EAM (force field) run on PtAg₃ (Pm-3m, cubic) finished: alloy formation energy referenced to the Fm-3m phases of platinum and silver = 239.8 meV per atom
DFT-PBEsol run on PtAg (P4/mmm, tetragonal) (remark: doubtful: it includes the strain energy of another functional's geometry) finished: alloy formation energy referenced to the Fm-3m phases of platinum and silver = 68.38 meV per atom